Calculated properties

caesium lead bromide (space group Amm2, no. 38)
functional: MS2
remark: doubtful: it includes the strain energy of another functional's geometry
energy difference ΔE with respect to the Pm-3m phase: -13.78 meV per atom

CuHg3 (space group P63/mmc, no. 194)
functional: GGA-PBE
remark: doubtful: it includes the strain energy of another functional's geometry
energy difference ΔE with respect to the Pm-3m phase: -42.82 meV per atom

cubic BaSnO3 (space group Pm-3m), started as R3m
functional: GGA-PBEsol
energy difference ΔE with respect to the Pm-3m phase: -0.01 meV per atom

cubic perovskite barium zirconium oxide, initial space group P4mm
functional: WC
remark: doubtful: it includes the strain energy of another functional's geometry
energy difference ΔE with respect to the Pm-3m phase: 0.34 meV per atom

tetragonal lead(II) titanate
functional: LDA
energy difference ΔE with respect to the Pm-3m phase: -17.40 meV per atom

CsHgBr3 (space group P63mc, no. 186)
functional: GGA-PBE
remark: doubtful: it includes the strain energy of another functional's geometry
energy difference ΔE with respect to the Pm-3m phase: -5.69 meV per atom

YAP (yttrium monoaluminate)
functional: GGA-PBE
energy difference ΔE with respect to the Pm-3m phase: -138.2 meV per atom

sodium metaniobate (space group P4mm, no. 99)
functional: AM05
remark: doubtful: it includes the strain energy of another functional's geometry
energy difference ΔE with respect to the Pm-3m phase: -8.37 meV per atom

rhombohedral barium metatitanate
functional: GGA-PBE
energy difference ΔE with respect to the Pm-3m phase: -14.44 meV per atom

lead monoselenide (space group Cmcm, no. 63)
functional: LDA
energy difference ΔE with respect to the Pm-3m phase: -158.4 meV per atom

elemental bismuth (space group Im-3m, no. 229)
functional: GGA-PBE
remark: doubtful
energy difference ΔE with respect to the Pm-3m phase: 72.42 meV per atom

ordered Hg0.75Zn0.25 (space group I4/mmm, no. 139)
functional: GGA-PBE
remark: doubtful: it includes the strain energy of another functional's geometry
energy difference ΔE with respect to the Pm-3m phase: -0.70 meV per atom

cubic perovskite lead metastannate (space group Pm-3m, no. 221), Pmmm prior to relaxation
functional: LDA
remark: doubtful: it includes the strain energy of another functional's geometry
energy difference ΔE with respect to the Pm-3m phase: 0.03 meV per atom

cubic PbHfO3 (space group Pm-3m), started as Pmmm
functional: SevenNet-l3i5 (machine-learned potential)
energy difference ΔE with respect to the Pm-3m phase: 0.00 meV per atom

orthorhombic SrSnO3 (space group Pnma)
functional: r²SCAN
remark: doubtful: it includes the strain energy of another functional's geometry
energy difference ΔE with respect to the Pm-3m phase: -32.16 meV per atom

elemental tin (space group Pm-3m, no. 221), initial space group R-3m
functional: PET-OMat-S (machine-learned potential)
energy difference ΔE with respect to the Pm-3m phase: -0.39 meV per atom